DFT results

1. Cd3PbF8 (space group No. 221): DFT (PBEsol) density 6.887 g/cm³, mean distance to the nearest neighbour 2.371 Å, lattice constant a 5.517 Å, mean distance from Pb to its 8 nearest neighbours 2.473 Å, mean distance from Cd to its 8 nearest neighbours 2.362 Å
2. β1-NiZn: DFT (PBEsol) density 8.982 g/cm³, mean distance to the nearest neighbour 2.481 Å, lattice constant a 2.668 Å, lattice constant c 3.222 Å, mean distance from the Zn site to its 12 nearest neighbours 2.543 Å; vs experiment: a = 2.747, c = 3.178 Å (tetragonally distorted CsCl type)
3. Ti3Ni2 (space group No. 164): DFT (PBEsol) density 5.837 g/cm³, mean distance to the nearest neighbour 2.496 Å, lattice constant a 4.085 Å, lattice constant c 5.139 Å, mean distance from the Ti site to its first shell of neighbours 2.690 Å
4. TaMo2 (space group No. 139): DFT (PBEsol) density 12.88 g/cm³, mean distance to the nearest neighbour 2.731 Å, lattice constant a 3.170 Å, lattice constant c 9.568 Å, mean distance from the Mo site to its 12 nearest neighbours 2.882 Å